Calculations on TiSiC2 in P63mc (at 4 GPa) with CHGNet 0.3.0 (machine-learned potential) (remark: without LO-TO splitting) yield an ω_max(Γ) of 811 cm^-1.

Calculations on LaBiAl2O6 in R3, no. 146 with PET-OMat-S (machine-learned potential) (remark: without LO-TO splitting) yield an ω_max(Γ) of 714 cm^-1.

With PET-OMat-S+D3(BJ) (machine-learned potential), we obtain for InTe in R3m (remark: without LO-TO splitting) an ω_max(Γ) of 201 cm^-1.

With optB88-vdW, we obtain for SrCd2As2 in P-3m1, no. 164 (+2% uniaxial deformation along [1-100]) (remark: doubtful: the differences between the cells may be largely numerical noise or rounding; without LO-TO splitting) an ω_max(Γ) of 167 cm^-1.

With SevenNet-0 (machine-learned potential), we obtain for WTi3O8 in C222, no. 21 (remark: without LO-TO splitting) an ω_max(Γ) of 672 cm^-1.

With MACE-MPA-0 (machine-learned potential), we obtain for AlIn5NAs5 in Pm, no. 6 (remark: without LO-TO splitting) an ω_max(Γ) of 477 cm^-1.

Calculations on MgLa2S4 in Fd-3m (at 4.5 GPa) with PET-OMat-S (machine-learned potential) (remark: without LO-TO splitting) yield an ω_max(Γ) of 318 cm^-1.

Calculations on AuInSn2 in P-3m1, no. 164 with GGA-PBE (remark: without LO-TO splitting) yield an ω_max(Γ) of 124 cm^-1.

Calculations on ZnAl in R-3m, no. 166 with r²SCAN (remark: without LO-TO splitting) yield an ω_max(Γ) of 289 cm^-1.

Calculations on HfNbC2 in P4/mmm, no. 123 with GGA-PBEsol (remark: without LO-TO splitting) yield an ω_max(Γ) of 627 cm^-1.

Calculations on MgZn3O4 in I-42m, no. 121 ((100) plane strained biaxially by +1.5%) with rigid-ion Morse (force field) (remark: without LO-TO splitting) yield an ω_max(Γ) of 624 cm^-1.

With RPBE, we obtain for a free-standing 2D crystal of WSSe (remark: without LO-TO splitting) an ω_max(Γ) of 397 cm^-1.